Calculated properties

With LDA, we obtain for a bilayer of GaSe-type Ga2SSe (Se-Ga-Ga-S from the bottom) on SnS2 in AbC CaaC stacking (anion positions in capital letters, lowest plane first, strained to remove the lattice mismatch) (remark: not checked against measurements) an energy relative to AbC AbbA stacking of 65.31 meV per unit cell, a perpendicular distance between facing atomic planes of neighbouring layers of 3.724 Å and an out-of-plane potential difference (top minus bottom, in vacuum) of -196.0 mV.
Calculations on the gas-phase dipolar dissociation e⁻ + HfCl₄(AsH₃) → HfCl₄⁻ + AsH₃⁺ + e⁻ with CCSD(T)//ωB97X-D3(BJ) (remark: not checked against measurements) yield a 0 K thermochemical threshold energy of 8.82 eV.
Calculations on one impact of a neutral 50 eV Kr atom on bare silicon (100) with p(2×2) dimer buckling (normal incidence, aimed 0.1 Å from the topmost Si atom, impact parameters 0.10 Å to top-layer Si and 1.82 Å to Si lying 1.4 Å below the top, slab temperature 0 K) with RPBE on r2SCAN geometries (remark: not checked against measurements; the slab is thin for this impact; not converged with the k-mesh; one trajectory, not a mean) yield a lasting ΔE: relaxed slab with Kr and whatever it lost, at rest, minus pristine slab and free Kr of 11.91 eV.
With r2SCAN, we obtain for a free-standing 1.21 nm diameter [110] nanowire of OsAl (space group Pm-3m) (36 atoms per repeat, as Al18Os18) a N_broken/N_bulk for bonds no longer than 3.12 Å in the ideal cut of 22 % and a fraction of undercoordinated atoms in the ideal bulk-cut structure of 67 %.
Calculations on gaseous CFBr2 (name: dibromofluoromethyl radical) with binary-encounter-Bethe (BEB) theory on G0W0 levels//ωB97X-D3(BJ) (remark: not checked against measurements) yield a total electron-impact ionization cross section at 10 eV of 0.0649 Å², a total electron-impact ionization cross section at 12 eV of 0.386 Å², a total electron-impact ionization cross section at 15 eV of 1.86 Å², a total electron-impact ionization cross section at 20 eV of 4.26 Å², a total electron-impact ionization cross section at 30 eV of 7.61 Å² and a total electron-impact ionization cross section at 50 eV of 10.3 Å².
With rev-vdW-DF2, we obtain for the reaction Al(C2H5)3* → Al(C2H5)2* + C2H5* on Al-terminated RuAl(100) precovered with 2.5 acac per nm² (1.61 nm² cell, acac: acetylacetonate) (remark: this method missed its lab check on clean surfaces' barriers) an Ea from the adsorbed reactant of 1.17 eV and a TS energy vs. gas-phase reactant of 0.00 eV.
With r2SCAN, we obtain for Ti₅Si₃ (space group P6₃/mcm) (Mn₅Si₃-type, uniaxial tension along [0001], other stress components relaxed) (remark: run without spin, though a magnetic state lies lower at the highest stress; past the first instability in r2SCAN) a true tensile stress σ at ε = 25% of 25.4 GPa and a true tensile stress σ at ε = 27.5% of 24.1 GPa.
With r2SCAN with a full core hole, we obtain for an O atom (neighbours Ga at 1.92 Å (which has 4 O), In at 2.19 Å (6 O), In at 2.21 Å (5 O), In at 2.43 Å (6 O); 2.69 Å from the defect) at an O vacancy (charge +2; the missing O was bonded to 3 In and 1 Zn; nearest metals In at 2.2 Å, Zn at 2.4 Å, In at 2.4 Å, In at 2.5 Å and Zn at 2.8 Å) in amorphous 2:1:3 indium-gallium-zinc oxide (1 eV broadening, energies calibrated against the measured ZnO peak) (remark: not checked against measurements; a learned potential made the glass) a σ_peak (O K-edge absorption, 1st of 2 peaks) of 1.38 Mb and a σ_peak (O K-edge, 2nd of 2 peaks) of 0.72 Mb.
Calculations on an adsorbed Sn6 cluster on an α-cristobalite SiO₂(101) slab with areal densities of 2.4 nm⁻² for OSi(CH3)3 and 2.4 nm⁻² for OH (no chemical reaction with the support) with r2SCAN+rVV10 (remark: this method missed its lab check; may include a change of the surface itself; the flat form isn't level) yield a total energy difference, heaped or upright configuration minus flat-lying configuration of -1.59 eV.
Calculations on an In atom (bonded to 6 O; 3.56 Å from the defect) at interstitial H (charge +1; as a hydroxyl; nearest metals In at 2.4 Å, In at 2.6 Å, Ga at 3.0 Å, In at 3.1 Å and In at 3.3 Å) in amorphous In-Ga-Zn oxide (In:Ga:Zn = 3:2:1) with LAK on r2SCAN geometries (remark: such values missed their lab check, which had only other elements; a learned potential made the glass) yield an indium-115 quadrupolar coupling C_Q of -206 MHz.
Calculations on H_i at the Si₃N₄/Al₀.₂₅Ga₀.₇₅N interface for both polarities of Al₀.₂₅Ga₀.₇₅N (Si₃N₄ side of interface 2 between N-polar Al₀.₂₅Ga₀.₇₅N(000-1) and amorphous Si₃N₄, depth 5.7 Å, coordinated by 1 N in the +1 charge state and 1 Si in the -1 state) with r2SCAN (remark: one site in one model; the defect moves or rebonds away from this site; its depth differs with its charge; the same calculation in HSE06 missed its lab check) yield an E(+1/-1) − EV, with EV of Al₀.₂₅Ga₀.₇₅N of 2.06 eV.
With optB86b-vdW on r2SCAN geometries, we obtain for a Zn-on-Si substitution in Ni₂Si (space group Pnma) (remark: not checked against measurements) a solution energy of Zn relative to bulk Zn and bulk Si of 0.76 eV.
Calculations on the N adatom on Mo(110) at an initial EtCp coverage of 2.3 nm⁻² (lateral cell area: 1.75 nm²) with r2SCAN+rVV10//rev-vdW-DF2 (remark: the same calculation in rev-vdW-DF2 missed its lab check on clean surfaces; the clean surface's cell may differ in width) yield an adsorption energy difference from the bare surface (positive if weaker) of 0.01 eV.
With BEEF-vdW on rescaled rev-vdW-DF2 geometries, we obtain for subsurface N interstitial at the Al-terminated Al₃Ti(110) surface (least tightly bound of 4 adsorbed N per cell (5.7 per nm²), incorporated at its most favorable site 2.15 to 5 Å into the slab, with the others kept on the surface) (remark: the same calculation in rev-vdW-DF2 missed its lab check on pure metals) a ΔE relative to on-surface N of 0.50 eV.
With r2SCAN, we obtain for a Ti-on-Nb substitution in Nb₄N₃ (space group I4/mmm) (most favorable crystallographically distinct site) (remark: not checked against measurements) a solution energy of Ti relative to bulk Ti and bulk Nb of -1.22 eV.
With HISS + transition-state theory with a kT/h prefactor, we obtain for a near-interface O vacancy in interface model 2 of GeO₂ on Ge(001) (1.5 Å into the Ge from interface 1, total charge 0, reaction: Ge-Ge + H2O → Ge-OH + H-Ge) (remark: one path at one site in one model; the products have a lower arrangement; not checked against measurements) a log10 kr (s⁻¹, ZPE-corrected, T = 125 °C) of 3.5 and a log10 kr (s⁻¹, ZPE-corrected, T = 400 °C) of 7.6.
Calculations on an O vacancy defect adjacent to a Ba-on-Hf substitution in monoclinic HfO₂ (space group P2₁/c) (at the O site with 3 Hf neighbors (average distance 2.08 Å), spin moment 1 μB in the +1 charge state and 0 μB in the 0 charge state) with r2SCAN (remark: one charge is never the lowest (negative U); such energies were too low in their lab check) yield a vertical emission energy for radiative electron capture at charge state +1 of 3.38 eV.
Calculations on the dissociation of adsorbed SiCl₄ into adsorbed SiCl₃ and Cl on the N-covered, Si-terminated Mo₃Si(110) surface (11.8 N nm⁻²) (lateral cell area: 1.35 nm²) with optB88-vdW//rev-vdW-DF2 (remark: the same calculation in rev-vdW-DF2 missed its lab check on clean surfaces' barriers; the surface itself rearranges; the layer rearranges into a higher form than its reference, and a lower one may exist; the layer rearranges into a lower form than its reference; the layer has a lower arrangement that the search missed; counts from the reactant's rearranged layer; may include a further rebuilding of the surface) yield an Ea of the reverse step, with the products adsorbed apart as the reference of 2.25 eV.
Calculations on decomposition of adsorbed Ru(CH₂CHCHCH₂)(CO)₃ to adsorbed Ru(CH₂CHCHCH₂)(CO)₂ and adsorbed CO on Ru(0001) with 10.1 preadsorbed H atoms per nm² (lateral cell area: 1.59 nm²) with rev-vdW-DF2 (remark: this method missed its lab check on clean surfaces' barriers; a ligand is bound by another atom than usual; the search may have missed a lower arrangement of the layer) yield an Ea from the adsorbed reactant of 0.40 eV.
Calculations on the transition state of the gas-phase reaction Hf(CH3O)(MeCp)2(CH3) + cyclo[OSiH2OSiH2OSiH2] → Hf(OSiH2OSiH2OSiH2CH3)(CH3O)(MeCp)2 (singlet path; second reactant: a molecular model of a siloxane ring of three Si; surface modeled: silica) with ωB97X-D3(BJ) yield a Hf-C distance (breaking bond) of 2.39 Å, a Hf-C Mayer bond order (breaking bond) of 0.67, a Si-O distance (breaking bond) of 1.70 Å, a Si-O Mayer bond order (breaking bond) of 0.84, a length of the forming Hf–O bond of 2.44 Å and a Mayer bond order between the bond-forming Hf and O atoms of 0.20.
With r2SCAN, we obtain for O trapped at a vacancy of Ta in Ta2C (space group P-3m1) (remark: not checked against measurements) a log10 of the vacancy concentration per host atom required to trap 50% of the O at 100 °C of -20.6, a log10 of the vacancy concentration per host atom required to trap 50% of the O at 400 °C of -11.8 and a log10 of the vacancy concentration per host atom required to trap 50% of the O at 800 °C of -7.7.
Calculations on the reaction SnH4(g) → SnH3* + H* (dissociative adsorption) at neighbouring atoms of two dimers in one row (bare Ge and bare Ge) on clean (001) surface of silicon with 2×1 periodicity (lateral cell area of 2.36 nm²) with RPBE//r2SCAN+rVV10 (remark: r2SCAN+rVV10 missed its lab check on barriers; a barrierless path may exist; a state with two lone dangling bonds may have a lower, spin-polarized form) yield an activation energy with respect to the adsorbed reactant of 0.23 eV.
With PBEsol, we obtain for the band of the antisymmetric C-H stretch of CH2 bonded to two C (mixed with the antisymmetric C-H stretch of CH3 bonded to C; one mode per cell) at the reacting site after the step N-H* + Si(nPr)(OMe)3 → N-Si(nPr)(OMe)2* + MeOH on (0001) face of beta-Si₃N₄ carrying 6.0 NH₂ sites and 6.0 NH sites per nm² (A_cell = 1.5 nm²) (remark: not checked against measurements; the product may have lower forms; rough, from few k-points) a total in-plane IR intensity per cell (both components added) of 1.7 km/mol.
With DLPNO-CCSD(T)/CBS//B3LYP-D4 plus ωB97M-V/SMD solvation, we obtain for the wet-etch step in which aqueous OH⁻ breaks the Si-H bond of the silicon model cluster Si(SiH₃)₃-H (no added explicit waters, c(etchant) = 1 mol dm⁻³, via an associative pathway) (remark: this method missed its lab check; with so few waters the separated reactants lie too high, so the etchant seems too reactive) a free energy of the pre-reaction complex with respect to the isolated reactants at 25 °C of 17.6 kJ mol⁻¹, a free energy of the adduct intermediate relative to the isolated reactants at 25 °C of -7.5 kJ mol⁻¹, a relative Gibbs energy of TS2 (Si-H cleavage and H transfer, 25 °C, separated reactants = 0) of 37.0 kJ mol⁻¹ and a ΔG(separated reactants → product complex) at 25 °C of -71.7 kJ mol⁻¹.